First-principles data

Task: estimate the r2SCAN+rVV10 result for the ligand transfer F* + HCOOH → HCOO* + HF, which hands HCOO to a top Zr atom (originally bonded to 5 F and 3 O) on fluorinated (-111) facet of m-ZrO2 carrying 18.0 F per square nanometre (surface area of 1.33 nm² per cell) (remark: not checked against measurements; the starting site has a lower form; the surface is metastable, as it has a lower form).
Answer: binding energy of the reactant on the surface before reaction (negative if bound) -1.23 eV, reaction energy from the separated reactants to the adsorbed products, before desorption -0.41 eV and ΔE_rxn (separated reactants → separated products, lowest-energy surface configuration found) -0.42 eV

Task: estimate the rev-vdW-DF2//r2SCAN+rVV10 result for the reaction O-SiH3* + H2O → O-SiH2(OH)* + H2 (co-reactant's ligand exchange; following O-H* + SiH3(NiPr2) → O-SiH3* + HNiPr2; the grafted Si is bonded to one O of the surface) on α-Al2O3(0001) bearing 15.3 bridging OH per nm² (hydroxylated) (in-plane supercell area of 1.37 nm²) (remark: not checked against measurements).
Answer: reactant Ead (negative for exothermic adsorption) -0.63 eV, reaction energy from separated reactants to separated products -1.15 eV, reaction energy from isolated reactants to adsorbed products (before desorption) -1.23 eV and desorption energy of the gas-phase product 0.08 eV

Q: What does rev-vdW-DF2//r2SCAN+rVV10 give for the etch step (*N)(*O)2Si(NH2) + H2O(g) → (*N)(*O)2Si(OH) + NH3(g) (H2O replacing NH2) on amorphous Si2N2O with 1.7 NH2, 3.4 OH and 3.4 NH per nm² (at the Si that starts bonded to O at 1.63, O at 1.64, N at 1.71 and N at 1.72 Å, whose 1.71 Å bond breaks, 1.18 nm² cell) (remark: not checked against measurements; one patch of a glass that a learned potential made; one site of one small amorphous model; the surface is metastable, as it has a lower form)?
A: The initial-state adsorption energy Ead (negative for binding) is -0.83 eV and the reaction energy from separated reactants to separated products at the most favorable site found is -0.45 eV.

Task: estimate the HSE06-D3(BJ)//r2SCAN+rVV10 result for the reaction SiF4(g) → SiF3* + F* (dissociative adsorption; SiF3 goes to the Si rest atom and F to the Si adatom) at an adatom and the nearest rest atom (bare Si and bare Si) on clean Si(111) 2×2 adatom structure (in-plane supercell area of 1.54 nm²) (remark: not checked against measurements).
Answer: reactant Ead (negative for exothermic adsorption) -0.31 eV and reaction energy ΔEr with respect to the isolated reactants -1.92 eV

Q: What does ωB97M-V//r2SCAN+rVV10 give for the reaction N-H* + Mn(iPr-amd)2 → N-Mn(iPr-amd)* + HiPr-amd (first ligand exchange; iPr-amd = N,N'-diisopropylacetamidinato) on β-Si3N4(0001) with mixed NH2 (6.0 per nm²) and NH (6.0 per nm²) termination (A = 1.50 nm² per surface cell) (remark: not checked against measurements)?
A: The pre-reaction adsorption energy, negative when bound is -1.28 eV, the reaction energy from separated reactants to separated products is 0.11 eV, the reaction energy at the most stable site found, from separated reactants to separated products is -0.21 eV, the reaction energy from separated reactants to adsorbed products, before desorption is -0.99 eV and the desorption energy of the gaseous product is 1.10 eV.

Q: What does r2SCAN+rVV10 give for the reaction N-H* + ZrCl4 → N-ZrCl3* + HCl (first ligand exchange) on NH2/H-terminated AlN(10-10) (one NH2 per surface Al, one H per surface N) (in-plane supercell area of 0.93 nm²) (remark: not checked against measurements)?
A: The reactant Ead (negative for exothermic adsorption) is -2.10 eV.

Q: What does r2SCAN+rVV10 give for the reaction PH3(g) → PH2* + H* (dissociative adsorption; PH2 goes to the In atom and H to the As atom) at two bonded surface atoms (bare In and bare As) on clean GaAs (110) facet (A = 1.35 nm² per surface cell) (remark: not checked against measurements; the adsorbed state is at another site)?
A: The pre-reaction adsorption energy, negative when bound is -0.81 eV.

Q: What does HSE06-D3(BJ)//r2SCAN+rVV10 give for the reaction NH3(g) + C2H5* → NH2* + C2H6(g) (exchange with a surface group; the molecule's H atom bonds to the surface group's C atom, and the rest of the molecule stays on the surface) at a surface In atom on otherwise H-terminated InN(0001) (75% H coverage of the top-layer atoms, H bonded to a neighbouring In, lateral cell area 1.30 nm²) (remark: not checked against measurements)?
A: The pre-reaction adsorption energy, negative when bound is -1.60 eV, the reaction energy from separated reactants to separated products is -0.66 eV and the reaction energy from separated reactants to adsorbed products, before desorption is -0.60 eV.

Task: estimate the rev-vdW-DF2//r2SCAN+rVV10 result for the ligand transfer O* + CF4 → O-CF3* + F*, which hands F to a top Ti atom (originally bonded to 5 O) on bare anatase TiO2 (101) slab (surface area of 1.55 nm² per cell) (remark: not checked against measurements).
Answer: binding energy of the reactant on the surface before reaction (negative if bound) -0.19 eV and reaction energy referenced to the separated reactants -1.13 eV

Task: estimate the r2SCAN+rVV10 result for the etch step (*Ge)2(*GeCl)SiCl + Cl2(g) → (*Ge)2SiCl2 + *GeCl2 (Cl2 breaking the Si-Ge dimer bond) on (100) surface of Si0.5Ge0.5 in the 2×1 reconstruction with one Cl at each end of every dimer (at the Si atom initially bonded to one Cl (2.04 Å) and three Ge (2.38, 2.39, 2.46 Å), 2.46 Å bond cleaved, 1.22 nm² surface cell) (remark: not checked against measurements; one random arrangement of the alloy).
Answer: initial-state adsorption energy Ead (negative for binding) -0.21 eV and ΔE_rxn from isolated reactants to product -1.70 eV

Task: estimate the r2SCAN+rVV10 result for the etch step SOCl2(g) → Cl (on 1 Ga) + SOCl (on 1 Ga and 1 N) (SOCl2 breaking its S-Cl bond) on clean (10-10) facet of GaN (simulation cell of 0.99 nm²) (remark: not checked against measurements).
Answer: initial-state adsorption energy Ead (negative for binding) -0.78 eV

Task: estimate the r2SCAN+rVV10 result for the reaction BH3 → BH2* + H* (dissociative adsorption) on bare Cu(111) (0.88 nm² cell) (remark: not checked against measurements).
Answer: pre-reaction adsorption energy, negative when bound -1.69 eV, energy of reaction, from isolated reactants to product -1.25 eV and best-site reaction energy, separated reactants to product (best of the sites found) -1.33 eV

Q: What does HSE06-D3(BJ)//r2SCAN+rVV10 with a CCSD(T) cluster correction give for the etch step (*O)2SiF2 + HCl(g) → (*O)SiClF2 + *OH (HCl breaking the Si-O back bond; once the site has reacted with 2 HF) on bare α-quartz SiO2(0001), closed by siloxane bridges (1.44 nm² cell) (remark: not checked against measurements)?
A: The initial-state adsorption energy Ead (negative for binding) is -0.23 eV and the ΔE_rxn from isolated reactants to product is 0.34 eV.

Task: estimate the HSE06-D3(BJ)//r2SCAN+rVV10 result for the ligand transfer O* + NbCl5 → O-NbCl4* + Cl*, which hands Cl to a top Ga atom (originally bonded to 3 O) on pristine β-Ga2O3(010) (surface area of 1.37 nm² per cell) (remark: not checked against measurements; the surface is metastable, as it has a lower form).
Answer: binding energy of the reactant on the surface before reaction (negative if bound) -3.75 eV

Q: What does r2SCAN+rVV10 give for the ligand transfer F* + Si(CH3)3(NMe2) → NMe2* + SiF(CH3)3, which hands NMe2 to a top Hf atom (originally bonded to 6 F) on a-HfF4 (surface area of 1.39 nm² per cell) (remark: not checked against measurements; one site of one small amorphous model)?
A: The binding energy of the reactant on the surface before reaction (negative if bound) is -1.72 eV, the reaction energy from the separated reactants to the separated products is -0.25 eV, the reaction energy from the separated reactants to the adsorbed products, before desorption is -1.06 eV and the product desorption energy is 0.81 eV.

Task: estimate the HSE06-D3(BJ)//r2SCAN+rVV10 with a CCSD(T) cluster correction result for the etch step (*C)2(*CH)CH + HF(g) → (*C)2(*CH)CF + H2(g) (HF replacing H) on diamond(100)-(2×1) with each dimer atom capped by one H (simulation cell of 1.01 nm²) (remark: not checked against measurements).
Answer: initial-state adsorption energy Ead (negative for binding) -0.13 eV, reaction energy from separated reactants to separated products 0.83 eV, reaction energy from separated reactants to adsorbed products 0.77 eV and desorption energy of the gas-phase product 0.06 eV

Task: estimate the r2SCAN+rVV10 result for the etch step (*Ge)2(*GeH)Ge• + CH2F2(g) → (*Ge)2(*GeH)GeF + CH2F(g) (the dangling bond taking F from CH2F2) on (2×1)-reconstructed Ge(100) surface with each dimer atom capped by a single H (simulation cell of 1.28 nm²) (remark: not checked against measurements).
Answer: initial-state adsorption energy Ead (negative for binding) -0.22 eV, reaction energy from separated reactants to separated products 0.30 eV, reaction energy from separated reactants to adsorbed products 0.04 eV and desorption energy of the gas-phase product 0.26 eV

Q: What does r2SCAN+rVV10 give for the ligand transfer F* + Sn(acac)2 → acac* + SnF(acac), which hands acac to a top Sr atom (originally bonded to 7 F) on SrF2(111) slab (surface area of 1.29 nm² per cell) (remark: not checked against measurements)?
A: The binding energy of the reactant on the surface before reaction (negative if bound) is -1.25 eV and the reaction energy from the separated reactants to the separated products is 0.18 eV.

Task: estimate the r2SCAN+rVV10 result for the reaction OH* + N2H4 → NHNH2* + H2O (surface group's replacement) on hydroxylated bixbyite Y2O3 (111) bearing 3.1 bridging OH/nm² (in-plane supercell area of 1.94 nm²) (remark: not checked against measurements).
Answer: reactant Ead (negative for exothermic adsorption) -1.29 eV, reaction energy from separated reactants to separated products 0.35 eV, reaction energy from separated reactants to separated products at the most favorable site found 0.23 eV, reaction energy from isolated reactants to adsorbed products (before desorption) -0.48 eV and desorption energy of the gas-phase product 0.83 eV

Task: estimate the RPBE//r2SCAN+rVV10 result for the reaction As(CH3)3(g) → As(CH3)2* + CH3* (dissociative adsorption) at the two atoms of one dimer (bare As and bare As) on adsorbate-free c(4×4)β GaAs(001) (central dimer of the block, 1.28 nm² surface cell) (remark: not checked against measurements).
Answer: pre-reaction adsorption energy, negative when bound 0.27 eV and best-site reaction energy, separated reactants to product (best of the sites found) 0.50 eV

Task: estimate the RPBE//r2SCAN+rVV10 result for the reaction Cu(acac)2 → Cu(acac)* + acac* (dissociative adsorption) on bare Mo(110) (1.12 nm² cell) (remark: not checked against measurements; a bond of the adsorbed molecule has already changed).
Answer: pre-reaction adsorption energy, negative when bound -1.16 eV

Task: estimate the RPBE//r2SCAN+rVV10 result for the reaction Zn(CH3)2(g) → ZnCH3* + CH3* (dissociative adsorption; ZnCH3 goes to the Sb atom and CH3 to the Ga atom) at two bonded surface atoms (bare Ga and bare Sb) on clean GaSb (110) facet (A = 1.58 nm² per surface cell) (remark: not checked against measurements).
Answer: pre-reaction adsorption energy, negative when bound 0.33 eV and energy of reaction, from isolated reactants to product -0.24 eV

Task: estimate the ωB97M-V//r2SCAN+rVV10 result for the reaction O-H* + Mn(EtCp)2 → O-Mn(EtCp)* + EtCpH (first ligand exchange) on hydroxylated monoclinic HfO2(-111) surface with terminal and bridging OH densities of 2.3 and 2.3 nm⁻², respectively (A = 1.31 nm² per surface cell) (remark: not checked against measurements; a bond of the adsorbed molecule has already changed; the gas's spin state is unsure).
Answer: pre-reaction adsorption energy, negative when bound -1.79 eV

Task: estimate the r2SCAN+rVV10 result for the reaction NH3(g) → NH2* + H* (dissociative adsorption; NH2 goes to the In atom and H to the P atom) at the two atoms of one dimer (bare In and bare P) on clean mixed-dimer 2×4 reconstruction of InP(001) (in-plane supercell area of 2.77 nm²) (remark: not checked against measurements).
Answer: reactant Ead (negative for exothermic adsorption) -0.87 eV and reaction energy ΔEr with respect to the isolated reactants -0.12 eV

Q: What does RPBE//r2SCAN+rVV10 give for the ligand transfer F* + B(CH3)3 → CH3* + BF(CH3)2, which hands CH3 to a top Al atom (originally bonded to 5 F) on α-AlF3(01-12) at its fivefold site (1.92 nm² cell) (remark: not checked against measurements)?
A: The binding energy of the reactant on the surface before reaction (negative if bound) is 0.25 eV, the reaction energy from the separated reactants to the separated products is 1.26 eV, the reaction energy from the separated reactants to the adsorbed products, before desorption is 0.89 eV and the product desorption energy is 0.38 eV.

Q: What does r2SCAN+rVV10 give for the reaction O2 → O* + O* (dissociative adsorption) on adsorbate-free Pt(111) (A = 1.07 nm² per surface cell) (remark: not checked against measurements; its electronic state is in doubt)?
A: The pre-reaction adsorption energy, negative when bound is -0.77 eV, the energy of reaction, from isolated reactants to product is -0.85 eV and the best-site reaction energy, separated reactants to product (best of the sites found) is -2.54 eV.